Simulation summary

Ga4SnSe7 (Pc) was studied in r²SCAN+rVV10 and r²SCAN, where its maximum thickness-shear electromechanical coupling coefficient k² equals 0.5 %, its largest effective e31 of a substrate-clamped film equals 0.24 C/m2 and its energy-harvesting figure of merit FOM_max equals 0.29 GPa. Within HSE06 + spin-orbit coupling, electrons in the conduction band of TlBF4 (Pnma) is found to have a Seebeck coefficient (1e+18 cm⁻³ doping, 300 K) of -542 μV K⁻¹, a Seebeck coefficient (1e+19 cm⁻³ doping, 300 K) of -346 μV K⁻¹, a Seebeck coefficient (1e+20 cm⁻³ doping, 300 K) of -163 μV K⁻¹ and a Seebeck coefficient (1e+21 cm⁻³ doping, 300 K) of -57 μV K⁻¹. Within r²SCAN+U, MgNiO2 (R-3m) is found to have an rms vibrational amplitude of magnesium in the c direction at 298 K of 0.066 Å, an rms thermal displacement of Mg atoms normal to the c axis at 298 K of 0.063 Å, an rms vibrational amplitude of nickel in the c direction at 298 K of 0.059 Å, an rms thermal displacement of Ni atoms normal to the c axis at 298 K of 0.059 Å, an rms vibrational amplitude of oxygen in the c direction at 298 K of 0.065 Å and an rms thermal displacement of O atoms normal to the c axis at 298 K of 0.064 Å. Electrons in LiB13C2 (Imma) was studied in r²SCAN + spin-orbit coupling, where its Seebeck coefficient (1e+18 cm⁻³ doping, 900 K) equals -728 μV K⁻¹, its Seebeck coefficient (1e+19 cm⁻³ doping, 900 K) equals -530 μV K⁻¹, its Seebeck coefficient (1e+20 cm⁻³ doping, 900 K) equals -334 μV K⁻¹ and its Seebeck coefficient (1e+21 cm⁻³ doping, 900 K) equals -158 μV K⁻¹. SnTeSe4 (C2/m) (temperature: 600 K) was studied in r²SCAN+rVV10, where its force from third-order IFCs as % of that from second-order IFCs at classical thermal displacements equals 24, its % of heat-carrying phonon scattering from 4ph processes equals 11 and its percentage of lattice thermal conductivity from wave-like tunnelling equals 11. Na2Se2 (P63/mmc) was studied in r²SCAN+rVV10, where its calculated energy gap equals 0.82 eV. Within DFT (r2SCAN), Li6MoN4 (P42/nmc) (at 600 K) is found to have a phonon thermal conductivity along the a axis of 4.8 W/(m·K), a lattice thermal conductivity along the b axis of 4.8 W/(m·K) and a c-axis phonon thermal conductivity kph of 4.8 W/(m·K). Cd2GeP4 (Pnma) was studied in r²SCAN + spin-orbit coupling (remark: The undoped crystal's own electrons and holes change the coefficient by 10 μV/K or more up to 10¹⁸ per cm³ at 900 K, and the second set's often at heavier doping and lower temperature too. Those values hang on the gap, and on giving electrons and holes the same relaxation time. r2SCAN usually makes a gap too narrow. HSE06 gives these bands a gap of 1.26 eV), where its ratio of electrical conductivity to relaxation time at 600 K without doping equals 0.0017 ×10¹⁸ per Ω m s and its ratio of electrical conductivity to relaxation time at 900 K without doping equals 0.051 ×10¹⁸ per Ω m s. M-YTaO4 (C2/c) (temperature: 300 K) was studied in DFT (r2SCAN), where its force from third-order IFCs as % of that from second-order IFCs at classical thermal displacements equals 14, its % of heat-carrying phonon scattering from 4ph processes equals 5 and its percentage of lattice thermal conductivity from wave-like tunnelling equals 7. P-type conduction in Bi2SiO5 (Cmc21) was studied in r²SCAN + spin-orbit coupling, where its Seebeck coefficient (1e+18 cm⁻³ doping, 300 K) equals 586 μV K⁻¹, its Seebeck coefficient (1e+19 cm⁻³ doping, 300 K) equals 388 μV K⁻¹, its Seebeck coefficient (1e+20 cm⁻³ doping, 300 K) equals 200 μV K⁻¹ and its Seebeck coefficient (1e+21 cm⁻³ doping, 300 K) equals 71 μV K⁻¹. Within DFT (r2SCAN), La3SbO4Cl4 (Pmm2) (temperature: 300 K) is found to have a lattice thermal conductivity along the a axis within a single 100 nm grain of 2.9 W/(m·K), a single-grain lattice thermal conductivity κl (b axis, 100 nm grain) of 1.8 W/(m·K) and a lattice thermal conductivity along the c axis within a single 100 nm grain of 0.65 W/(m·K). Electrons in In7GaP8 (F-43m) was studied in HSE06 + spin-orbit coupling, where its Seebeck coefficient (1e+18 cm⁻³ doping, 600 K) equals -297 μV K⁻¹, its Seebeck coefficient (1e+19 cm⁻³ doping, 600 K) equals -127 μV K⁻¹ and its Seebeck coefficient (1e+20 cm⁻³ doping, 600 K) equals -43 μV K⁻¹. Electrons in the conduction band of Ga2TeS2 (I41md) was studied in r²SCAN + spin-orbit coupling, where its Seebeck coefficient (1e+18 cm⁻³ doping, 600 K) equals -625 μV K⁻¹, its Seebeck coefficient (1e+19 cm⁻³ doping, 600 K) equals -427 μV K⁻¹, its Seebeck coefficient (1e+20 cm⁻³ doping, 600 K) equals -239 μV K⁻¹ and its Seebeck coefficient (1e+21 cm⁻³ doping, 600 K) equals -85 μV K⁻¹. Ag5BiSe4 (Immm) was studied in r²SCAN + spin-orbit coupling (remark: The undoped crystal's own electrons and holes change the coefficient by 10 μV/K or more up to 10¹⁹ per cm³ at 300 K, up to 10²⁰ at 600 K and up to 10²⁰ at 900 K, and the second set's often at heavier doping and lower temperature too. Those values, of which some even have their sign reversed, hang on the gap, and on giving electrons and holes the same relaxation time. r2SCAN usually makes a gap too narrow. HSE06 gives these bands a gap of 0.43 eV), where its σc/τ (undoped, 300 K) equals 0.019 ×10¹⁸ per Ω m s, its σc/τ (undoped, 600 K) equals 0.18 ×10¹⁸ per Ω m s and its σc/τ (undoped, 900 K) equals 0.74 ×10¹⁸ per Ω m s. PbZrO3 (R-3) (temperature: 600 K) was studied in r²SCAN+rVV10, where its median mean free path of heat-carrying phonons equals 18 nm, its median group velocity vg of the heat carriers equals 2.1 km s⁻¹ and its median phonon scattering time for heat-carrying modes equals 7.5 ps. Within DFT (r2SCAN), CuScHfS4 (Imma) is found to have an E_above_hull of 0.0 meV per atom, an atomization energy per atom of 5.38 eV atom⁻¹, a D_calc of 4.92 g/cm³ and a SOC-corrected formation energy of -1.654 eV atom⁻¹. Within PBEsol+U, orthorhombic La2CuO4 is found to have an optical permittivity ε_opt of 6.18, a real part of the refractive index of 2.49, a linear birefringence of 0.259, a normal-incidence reflectance below the band gap of 0.182, an electronic polarizability of 14.2 Å³ per formula unit and a max. polar LO freq. of 690 1/cm. Experimentally, La2CuO4 (Cmce) has an electronic permittivity of 5. Within DFT (r2SCAN), Na2PdF4 (P21/c) is found to have a max. polar LO freq. of 575 1/cm. xenotime-type DyAsO4 (temperature: 600 K) was studied in DFT (r2SCAN), where its median mean free path of heat-carrying phonons equals 23 nm, its median group velocity vg of the heat carriers equals 3.1 km s⁻¹ and its median phonon scattering time for heat-carrying modes equals 7.1 ps. Sb4As2Se3 (C2/m) was studied in r²SCAN+rVV10, where its heat of formation equals -0.09 eV atom⁻¹. Within HSE06 + spin-orbit coupling, electrons in the conduction band of rosiaite-type CaSb2O6 is found to have a Seebeck coefficient (1e+18 cm⁻³ doping, 900 K) of -524 μV K⁻¹, a Seebeck coefficient (1e+19 cm⁻³ doping, 900 K) of -328 μV K⁻¹ and a Seebeck coefficient (1e+20 cm⁻³ doping, 900 K) of -148 μV K⁻¹. Within PBEsol on HSE06 bands, electrons in the conduction band of alpha-quartz GeO2 (P3121) is found to have a carrier drift mobility (300 K) of 97 cm²/Vs, a weighted mobility μw at 300 K of 26 cm²/Vs, a diffusion coefficient D at 300 K of 2.5 cm²/s, a carrier momentum relaxation time τm at T = 300 K of 23 fs, an acoustic-mode share of the electrical resistance to the nearest 5 per cent of 5 and a m*_cond(300 K) of 0.42 m₀. P-type conduction in K2NaGaAs2 (Ibam) was studied in r²SCAN + spin-orbit coupling, where its Seebeck coefficient (1e+18 cm⁻³ doping, 300 K) equals 600 μV K⁻¹, its Seebeck coefficient (1e+19 cm⁻³ doping, 300 K) equals 403 μV K⁻¹, its Seebeck coefficient (1e+20 cm⁻³ doping, 300 K) equals 218 μV K⁻¹ and its Seebeck coefficient (1e+21 cm⁻³ doping, 300 K) equals 81 μV K⁻¹. Within DFT (r2SCAN), CaPdF4 (I4/mcm) (at 300 K) is found to have a lattice thermal conductivity along the a axis within a single 100 nm grain of 4.1 W/(m·K), a single-grain lattice thermal conductivity κl (b axis, 100 nm grain) of 4.1 W/(m·K) and a lattice thermal conductivity along the c axis within a single 100 nm grain of 5.0 W/(m·K).